Computed values

## tetragonal CuAgLa2Sb4 in No. 115
GGA-PBEsol results
mean atomic volume: 25.6 Å^3/atom

## K5SrCaP3 in I-4m2
GGA-PBE results
mean atomic volume: 33.2 Å^3/atom

## FeCo2NiB4 in Pm, -4.5% biaxial strain in the (100) plane
GGA-PBE results
mean atomic volume: 7.5 Å^3/atom

## hexagonal ordered In0.25Al0.75N in No. 187
PET-OMat-S (machine-learned potential) results
mean atomic volume: 11.5 Å^3/atom